Formula; Symmetry; Case; Theory; Remark; Result; lab value
rhombohedral beta-CuCNS; -; Ge_S, 1 in every 8 substituted; r2SCAN; -; "theoretical widest gap near the Fermi level 1.330 eV; theoretical gap between filled and empty levels 0.000 eV"; CuCNS (β, R3m): optical gap 3.6 eV (p-type, absorption edge at 345 nm, diffuse reflectance)
Ba4Hf3TiO12 (barium hafnium titanium oxide); Amm2, orthorhombic; -; r2SCAN; -; "theoretical widest gap near the Fermi level 3.348 eV; theoretical gap between filled and empty levels 3.348 eV"; -
CsCrSe2 (cesium chromium selenide); R-3m, rhombohedral; Cl_Se, 1 in every 14 substituted; DSH; -; "theoretical widest gap near the Fermi level 0.864 eV; theoretical gap between filled and empty levels 0.422 eV; net spin moment of the cell 22 μB; largest spin moment on one atom 3.545 μB"; -
Zr3Ge2SiN8; Imm2; Nb substituting for Zr (6-fold site), 1 in 6; HSE03; doubtful; theoretical widest gap near the Fermi level 0.974 eV; -